First-principles data

Crystal; Symmetry; System; Functional; Remark; Result
Sc4RhCu2In; R-3m; at 4 GPa; r²SCAN; -; volume per atom 17.7 Å³/atom
Pb2SeS; P4/mmm; +1.5% biaxial strain in the (001) plane; MACE-MPA-0 (machine-learned potential); -; "strain energy 4.304 meV/atom; average in-plane normal stress (+ tensile, − compressive) 1.531 GPa"
barium tin sulfide (Ba₃SnS₄); P4/mmm, No. 123; -; PET-OMat-S (machine-learned potential); -; volume per atom 31.8 Å³/atom
Zr₄CdC₂As; P6̄m2, No. 187; -; SevenNet-0 (machine-learned potential); without LO-TO splitting; highest Γ-point phonon frequency 453 cm-1
Co₃Al₂ intermetallic; P4/mmm, No. 123; (001)-plane biaxial strain: +0.5%; OFR2; -; net magnetization 0.44 μB/atom
NbCo₄Ga₃ intermetallic; I4/mmm, No. 139; -; PET-OMat-S (machine-learned potential); -; "G_VRH 72.33 GPa; Hill Young's modulus EH 189.2 GPa; elastic constant C11 278.7 GPa; elastic constant C12 80.87 GPa; elastic constant C13 134.3 GPa; elastic constant C33 224.2 GPa"
zinc indium aluminum selenide (Zn₃InAlSe₆); R3, No. 146; -; PET-OMat-S (machine-learned potential); -; E_f -0.70 eV atom⁻¹
lanthanum iron silicide (LaFeSi₃); I4mm, No. 107; -4.5% [110] uniaxial strain; PBEsol+DMFT; -; "maximum long-time d-shell magnetic moment in the paramagnetic phase 0.153 μB; max. instantaneous d moment 1.643 μB; effective mass enhancement 1.196"
CoPdGe₂Si₂; R3̄m, No. 166; -; LDA; doubtful: it includes the strain energy of another functional's geometry; E_f -0.31 eV atom⁻¹
MoAu8; I4/mmm; on the lattice of MoIr8; r²SCAN; -; net magnetization 0.24 μB/atom
C₃H₅I₅NNb; Pna2₁, No. 33; -; HSE06+D3(BJ); doubtful; effective mass of electrons 3.51 m_e
Hf2MnPt9; P4/mmm; spins alternating (001) planes; r²SCAN; doubtful: it includes the strain energy of another functional's geometry; energy relative to the FM-initialized state -22.51 meV per Mn atom